- substitutional N on an O site with added H near the amorphous HfO2/amorphous InGaZn4O7 interface, in the amorphous InGaZn4O7, 6.7 Å away from interface 1: HISS (remark: one site in one model; a metastable level in HSE06; the passivant doesn't stay bonded at the defect; the same calculation in HSE06 missed its lab check) E(+1/0) − E_V, with E_V of amorphous InGaZn4O7 1.41 eV
- oxygen vacancy with incorporated nitrogen near the interface between amorphous Al2O3 and the amorphous InGaZn4O7 beneath it, in the amorphous Al2O3, 0.4 Å away from interface 2: HSE06 (remark: one site in one model; a metastable level; this method missed its lab check) E(+1/0) − E_V, with E_V of amorphous InGaZn4O7 1.53 eV, E(0/-1) − E_V, with E_V of amorphous InGaZn4O7 1.52 eV